Calculated properties

| formula | method | remark | reaction energy for separately adsorbed reactants and products [eV] |
|---|---|---|---|
| decomposition of surface-bound SiH(CH3)3 to surface-bound Si(CH3)3 and hydrogen adatom on Pt(111) | optB88-vdW//rev-vdW-DF2 | not checked against measurements | -1.44 |
| decomposition of surface-bound CH3CH2CH3 to surface-bound CH3CH2CH2 and hydrogen adatom on Ir(100) | RPBE//rev-vdW-DF2 | not checked against measurements | -0.09 |